Calculated properties

crystal  space group  method  result
Y5Ag4Au  P4/mmm  r2SCAN  absorption cross section per particle volume (C_abs/V) for a small sphere immersed in water, 400 to 700 nm 34 μm²/μm³; absorption cross section per particle volume (C_abs/V) for a small sphere immersed in water, 700 to 1350 nm 7.1 μm²/μm³
triclinic C18H12CuIN6S2  P-1, No. 2  r2SCAN+rVV10  ratio of bulk modulus to shear modulus 2.59; longitudinal sound velocity vL 3.12 km s⁻¹; transverse wave speed cT 1.57 km s⁻¹; mean sound velocity vm 1.76 km s⁻¹; θD 228 K; glass limit of κ_lat 0.66 W/(m·K)
hexagonal Fe2Pt  P63/mmc, No. 194  r2SCAN  mean Bader basin volume V_Bader of Fe 10.2 Å³; mean Bader basin volume V_Bader of Pt 18.4 Å³
SnI2O6F2  P21  r2SCAN+rVV10  tin electric field gradient (Vzz) -3.30 ×10²¹ V/m²; η of the EFG at Sn 0.50
LaCu2Al9  I41/amd  r2SCAN  lanthanum electric field gradient (Vzz) -1.66 ×10²¹ V/m²; η of the EFG at La 0.00; absolute value of eQV_zz/h at the lanthanum nucleus 8.29 MHz; highest ν_NQR(La) 1.78 MHz; copper electric field gradient (Vzz) -0.62 ×10²¹ V/m²; η of the EFG at Cu 0.31
monoclinic Np(SeO3)2  P21/c, No. 14  r2SCAN+U  average QTAIM charge of Np 2.70 e; average QTAIM charge of Se 2.13 e; average QTAIM charge of O -1.16 e
hexagonal Mn3Pt  P63/mmc, No. 194  r2SCAN  stiffness matrix element C11 221 GPa; stiffness matrix element C12 84.3 GPa; stiffness matrix element C13 55.6 GPa; stiffness matrix element C33 251 GPa; stiffness matrix element C44 52.3 GPa
Y2Zr2O7  Fd-3m  r2SCAN  average QTAIM charge of Y 2.29 e; average QTAIM charge of Zr 2.68 e; average QTAIM charge of O -1.42 e
trigonal CuScS2  P3m1, No. 156  r2SCAN  CBM effective mass 0.86 mₑ
tetragonal YPt2Zn2  I4/mmm, No. 139  r2SCAN  ΔHf -0.89 eV/atom
monoclinic LiAuP2  Cc, No. 9  r2SCAN shifted to the HSE06 gap  zero-frequency electronic refractive index 3.65; ε∞ 13.3; optical constant n at 589 nm 4.38; long-wavelength refractive-index anisotropy 0.354; 589 nm birefringence 0.432; absorption threshold for vertical transitions at α = 1 μm⁻¹ 1.09 eV
Ga7AlSb8  F-43m  r2SCAN+rVV10  ratio of bulk modulus to shear modulus 1.63; longitudinal sound velocity vL 4.34 km s⁻¹; transverse wave speed cT 2.52 km s⁻¹; mean sound velocity vm 2.80 km s⁻¹; θD 273 K; glass limit of κ_lat 0.56 W/(m·K)
triclinic C17H13AgClN3S  P-1, No. 2  HSE06  computed bandgap energy 3.67 eV
PuI2Br6  C2/c  r2SCAN+rVV10  magnitude of the Pu spin magnetic moment with spin-orbit coupling 3.84 μB; total spin magnetic moment with spin-orbit coupling 3.88 μB per formula unit
monoclinic InSeBr  C2/m, No. 12  r2SCAN+rVV10  conduction-band mass along the layers 0.23 mₑ; me* (DOS) 0.23 mₑ; CB effective density of states at 300 K 2.7e+18 cm^-3; energy offset of the second conduction band from the first 0.21 eV; hole effective mass mh* 0.92 mₑ; in-plane hole effective mass 2.0 mₑ
BaCu3Ti4O12  Im-3  r2SCAN  me* (DOS) 6.3 mₑ; CB effective density of states at 300 K 4e+20 cm^-3; energy separation to the next conduction band of the same spin 0.03 eV; hole effective mass mh* 3.2 mₑ; valence band DOS mass 10 mₑ; VB effective density of states at 300 K 8e+20 cm^-3
BaCuO2Cl  Cmcm  r2SCAN with spin–orbit coupling  spin-splitting energy ΔE (VB) 0.00 meV; VB spin-splitting coefficient α 0.00 eV Å; SOC-induced conduction-band spin splitting 0.00 meV; spin-splitting coefficient α for conduction electrons 0.00 eV Å
orthorhombic CrFe5Rh6  Immm, No. 71  r2SCAN  Fermi-level density of states 0.49 per eV per atom
tetragonal NiRh4Zn5  P4/mmm, No. 123  r2SCAN  color coordinate L* 77; CIELAB a* 0.00; b* 1; chroma C* 1
Aurivillius-phase BaBi2Nb2O9  -  r2SCAN  me* (DOS) 1.2 mₑ; CB effective density of states at 300 K 3.1e+19 cm^-3; energy offset of the second conduction band from the first 0.04 eV; hole effective mass mh* 2.7 mₑ; valence band DOS mass 4.6 mₑ; VB effective density of states at 300 K 2.5e+20 cm^-3
monoclinic SnSb3As  Cc, No. 9  HSE06  computed bandgap energy 0.55 eV
orthorhombic Au3NbTe2Se2  Cmm2, No. 35  r2SCAN+rVV10  stiffness matrix element C44 16.2 GPa; stiffness matrix element C55 12.5 GPa; stiffness matrix element C66 23.0 GPa
monoclinic IrSbS  P21/c, No. 14  r2SCAN  me* (DOS) 1.4 mₑ; CB effective density of states at 300 K 4.3e+19 cm^-3; energy offset of the second conduction band from the first 0.00 eV; hole effective mass mh* 0.45 mₑ; valence band DOS mass 0.74 mₑ; VB effective density of states at 300 K 1.6e+19 cm^-3
orthorhombic Ba3Sn2Ge2  Immm, No. 71  r2SCAN  Fermi-level density of states 0.58 per eV per atom
rhombohedral LaAgSe2  R-3m, No. 166  HSE06  computed bandgap energy 2.57 eV
monoclinic Sr2Ca3Pd2  C2/m, No. 12  r2SCAN  absolute value of eQV_zz/h at the palladium nucleus 65.8 MHz; highest ν_NQR(Pd) 19.4 MHz
Mn6Ga5Al  Cmmm  r2SCAN  maximum integrated spin magnetization within an atomic sphere 3.41 μB; energy of the most stable non-altermagnetic spin configuration with respect to the most stable altermagnetic one -216 meV per magnetic atom
rhombohedral Y2SnN  R-3m, No. 166  r2SCAN  real permittivity ε′ at 633 nm -2.6; imaginary dielectric function ε2(633 nm) 13
Y2Co2Cu  Immm  r2SCAN  yttrium electric field gradient (Vzz) 6.14 ×10²¹ V/m²; η of the EFG at Y 0.72; cobalt electric field gradient (Vzz) -3.30 ×10²¹ V/m²; η of the EFG at Co 0.41; absolute value of eQV_zz/h at the cobalt nucleus 33.5 MHz; highest ν_NQR(Co) 7.06 MHz
monoclinic K2Tl3InCl6  C2/m, No. 12  r2SCAN+rVV10 shifted to the HSE06 gap  zero-frequency electronic refractive index 1.95; ε∞ 3.81; optical constant n at 589 nm 2.04; long-wavelength refractive-index anisotropy 0.008; 589 nm birefringence 0.014; Abbe coefficient 13
tetragonal Li2BaSe2  I4/mmm, No. 139  r2SCAN  CBM effective mass 0.58 mₑ
hexagonal TmCuAl  P-62m, No. 189  r2SCAN  ΔHf -0.52 eV/atom